Simulation summary

At the HSE06 level, SnAu3La3Mg2 (Amm2) shows a density of states within about 0.2 eV of the Fermi level of 0.501 states/eV per atom.
At the BLYP level, the (110) surface of ScPt2In (Fm-3m) (4.6 Å film) (remark: doubtful) shows a density of states within about 0.2 eV of the Fermi level of 0.504 states/eV per atom.
According to PBEsol, Ni2NpGe2 (I4/mmm) (remark: not the ground state) has a density of states within about 0.2 eV of the Fermi level of 2.113 states/eV per atom, a spin polarisation near the Fermi level of 57.14 % and a largest spin moment on one atom of 3.407 μB.
At the vdW-DF-cx level, Y3AgAl3Ge2 (P-62m) shows a density of states within about 0.2 eV of the Fermi level of 0.449 states/eV per atom.
At the r2SCAN level, the (11-20) surface of Co2AgCu (R-3m) (3.9 Å film) shows a density of states within about 0.2 eV of the Fermi level of 0.695 states/eV per atom, a spin polarisation near the Fermi level of -60.42 % and a largest spin moment on one atom of 2.101 μB.
At the PBEsol level, the (100) surface of PuMn2Si2 (I4/mmm) (3.8 Å film) (remark: doubtful) shows a density of states within about 0.2 eV of the Fermi level of 1.082 states/eV per atom and a spin polarisation near the Fermi level of 56.10 %.
According to r2SCAN, the (110) surface of HfScP2 (I4_1/amd) (t_film = 5.5 Å) has a density of states within about 0.2 eV of the Fermi level of 0.405 states/eV per atom.
At the LDA level, a (001)-oriented slab of In2Mg2Ca3 (~10 Å thick, indexed on the ordered crystal's axes) shows a density of states within about 0.2 eV of the Fermi level of 0.614 states/eV per atom.
At the rev-vdW-DF2 level, the (100) surface of SrZn2Ge2 (P4/nmm) (4.3 Å film) (remark: doubtful) shows a density of states within about 0.2 eV of the Fermi level of 0.556 states/eV per atom.
According to r²SCAN+SOC, the (100) surface of Ba3Al2Sn2 (Immm) (11.4 Å film) has a density of states within about 0.2 eV of the Fermi level of 0.823 states/eV per atom.
According to rev-vdW-DF2, the (101) surface of PdAgSn4 (P4/mmm) (7.6 Å film) (remark: doubtful) has a density of states within about 0.2 eV of the Fermi level of 0.380 states/eV per atom.
According to r2SCAN, the (110) surface of RhMg2 (I4/mmm) (t_film = 6.7 Å) has a density of states within about 0.2 eV of the Fermi level of 0.439 states/eV per atom.
According to LDA, Co2TiSc (Fm-3m) has a density of states within about 0.2 eV of the Fermi level of 1.020 states/eV per atom, a mean Fermi velocity of 2.988 10⁵ m/s and a largest spin moment on one atom of 0.000 μB.
At the PBEsol level, the (10-10) surface of Al3MnSc3Si2 (P-62m) (t_film = 11.4 Å) (remark: not the ground state) shows a density of states within about 0.2 eV of the Fermi level of 0.635 states/eV per atom, a spin polarisation near the Fermi level of -41.65 % and a largest spin moment on one atom of 1.376 μB.
At the r2SCAN level, a (110)-oriented slab of In2Sc3Mg (slab thickness of about 8 Å) shows a density of states within about 0.2 eV of the Fermi level of 1.173 states/eV per atom.
According to HSE03, the (100) surface of Cu2La2O5 (Pbam) (t_film = 8.1 Å) has a density of states within about 0.2 eV of the Fermi level of 0.328 states/eV per atom.